{"formula": "MoNi2Si2", "sg": "I4/mmm", "xc": "WC", "calculated energy gap [eV]": 0.0}